compound & symmetry & theory & remark & result \\
\hline
AuPS$_2$ & Pm & r2SCAN+rVV10 and r2SCAN & signs depend on the cell's orientation & piezoelectric strain coefficient (d11) 1.7 pC/N; piezoelectric strain coefficient (d12) -0.6 pC/N; piezoelectric strain coefficient (d13) -2.0 pC/N; piezoelectric strain coefficient (d15) 8.4 pC/N; piezoelectric strain coefficient (d24) 11.8 pC/N; piezoelectric strain coefficient (d26) 70.7 pC/N \\
SrLaVO$_4$ & I4mm & r2SCAN+U and HSE06 & signs depend on the cell's orientation & piezoelectric strain coefficient (d15) 7.4 pC/N; piezoelectric strain coefficient (d31) 0.8 pC/N; piezoelectric strain coefficient (d33) -1.0 pC/N \\
Y11Nb3O24 & P1 & r2SCAN & signs depend on the cell's orientation & piezoelectric strain coefficient (d31) 1.2 pC/N; piezoelectric strain coefficient (d32) -1.0 pC/N; piezoelectric strain coefficient (d33) 2.9 pC/N; piezoelectric strain coefficient (d34) 14.1 pC/N; piezoelectric strain coefficient (d35) -2.3 pC/N; piezoelectric strain coefficient (d36) -4.8 pC/N \\
ordered CdSn$_{0.5}$Ge$_{0.5}$P$_2$ & I$\bar{4}$ & r2SCAN & signs depend on the cell's orientation & piezoelectric strain coefficient (d14) 2.5 pC/N; piezoelectric strain coefficient (d15) -0.4 pC/N; piezoelectric strain coefficient (d31) -0.4 pC/N; piezoelectric strain coefficient (d36) -0.6 pC/N \\